Ba2Ga2Ge2As in C2/m
functional: r²SCAN
mean net atomic charge of Ba from Bader analysis: 1.28 e
mean net atomic charge of Ga from Bader analysis: 0.05 e
mean net atomic charge of Ge from Bader analysis: -0.62 e
mean net atomic charge of As from Bader analysis: -1.41 e

trigonal ordered ZnSe0.8S0.2 in P3m1, trigonal
functional: r²SCAN
mean net atomic charge of Zn from Bader analysis: 0.86 e
mean net atomic charge of Se from Bader analysis: -0.84 e
mean net atomic charge of S from Bader analysis: -0.97 e

cubic Cs2TlAsBr6 in Fm-3m, cubic
functional: r2SCAN+rVV10
mean net atomic charge of Cs from Bader analysis: 0.88 e
mean net atomic charge of Tl from Bader analysis: 0.68 e
mean net atomic charge of As from Bader analysis: 1.02 e
mean net atomic charge of Br from Bader analysis: -0.58 e

monoclinic Ba2Te3O8 in C2/c, monoclinic
functional: r2SCAN+rVV10
mean net atomic charge of Ba from Bader analysis: 1.66 e
mean net atomic charge of Te from Bader analysis: 2.29 e
mean net atomic charge of O from Bader analysis: -1.27 e

tetragonal LaRuAl4Ge2 in P4/mmm, tetragonal
functional: r²SCAN
mean net atomic charge of La from Bader analysis: 1.46 e
mean net atomic charge of Ru from Bader analysis: -4.56 e
mean net atomic charge of Al from Bader analysis: 1.67 e
mean net atomic charge of Ge from Bader analysis: -1.80 e

hexagonal CaNi3AlB in P6/mmm, hexagonal
functional: r²SCAN
mean net atomic charge of Ca from Bader analysis: 1.34 e
mean net atomic charge of Ni from Bader analysis: -0.78 e
mean net atomic charge of Al from Bader analysis: 1.33 e
mean net atomic charge of B from Bader analysis: -0.34 e

rhombohedral NaScIn2F6 in R3m, rhombohedral
functional: r²SCAN
mean net atomic charge of Na from Bader analysis: 0.91 e
mean net atomic charge of Sc from Bader analysis: 2.23 e
mean net atomic charge of In from Bader analysis: 0.92 e
mean net atomic charge of F from Bader analysis: -0.83 e

cubic ReAl12 in Im-3, cubic
functional: r²SCAN
mean net atomic charge of Re from Bader analysis: -6.50 e
mean net atomic charge of Al from Bader analysis: 0.54 e

triclinic C14H13BrCl2N2O2PtS in P-1, triclinic
functional: r2SCAN+rVV10
mean net atomic charge of N from Bader analysis: -1.26 e
mean net atomic charge of H from Bader analysis: 0.10 e
mean net atomic charge of Pt from Bader analysis: 0.60 e
mean net atomic charge of C from Bader analysis: 0.20 e
mean net atomic charge of O from Bader analysis: -1.25 e
mean net atomic charge of S from Bader analysis: 1.41 e

tetragonal MnCoIr2 in I-4m2, tetragonal
functional: r²SCAN
mean net atomic charge of Mn from Bader analysis: 0.89 e
mean net atomic charge of Co from Bader analysis: 0.34 e
mean net atomic charge of Ir from Bader analysis: -0.61 e

tetragonal Ca2Pt3Ga4Sn in P-4m2, tetragonal
functional: r²SCAN
mean net atomic charge of Ca from Bader analysis: 1.45 e
mean net atomic charge of Pt from Bader analysis: -1.42 e
mean net atomic charge of Ga from Bader analysis: 0.32 e
mean net atomic charge of Sn from Bader analysis: 0.10 e

orthorhombic Ba2Pd5As4 in Fmmm, orthorhombic
functional: r²SCAN
mean net atomic charge of Ba from Bader analysis: 1.35 e
mean net atomic charge of Pd from Bader analysis: -0.28 e
mean net atomic charge of As from Bader analysis: -0.32 e